crystal & case & method & remark & shortest O–Ta bond length [angstrom] & longest O–Ta bond length [angstrom] & O–Al bond length to the adsorbate [angstrom] \\
\hline
amorphous Ta$_2$O$_5$ bearing 4.7 OH groups per square nanometer & surface O atom (bonded to 2 Ta, and to Al of the adsorbate; 2.5 Å below the adsorbate-free surface's top heavy atom) beside the adsorbed product of the step O-H* + O-AlEt2* → (O)2AlEt* + C2H6 (earlier: AlEt3 monomer binds at O-H and loses Et as C2H6), areal coverage of 0.79 per square nanometer & r2SCAN+rVV10 & one small patch, and a learned potential made the glass; the surface is metastable, as it has a lower form; the product may have lower forms & 1.85 & 2.37 & 1.89 \\